Simulation summary

1. Sc3NiAl3Ge2 (P-62m, #189): DFT (r2SCAN) bare plasma frequency ωpl 3.19 eV, Fermi-surface rms average of vF 3.94 ×10⁵ m/s, λ × ρ0 20.5 ×10⁻¹⁶ Ω m², smallest principal plasma frequency 2.66 eV, plasma frequency along the direction where it is highest 3.42 eV, best-axis ρλ 17.5 ×10⁻¹⁶ Ω m²
2. Mg2Pd3Al9 (C2/c, #15): DFT (r2SCAN) bare plasma frequency ωpl 3.42 eV, Fermi-surface rms average of vF 5.94 ×10⁵ m/s, λ × ρ0 27.0 ×10⁻¹⁶ Ω m², smallest principal plasma frequency 2.72 eV, plasma frequency along the direction where it is highest 3.86 eV, best-axis ρλ 21.2 ×10⁻¹⁶ Ω m²